Task: estimate the r2SCAN result for Cu3AsTe4 (P63mc, #186).
Answer: mean atomic volume 26.4 Å^3/atom

Task: estimate the r2SCAN+rVV10 result for Mg2Tc(BF4)6 (R-3, #148).
Answer: mean atomic volume 11.6 Å^3/atom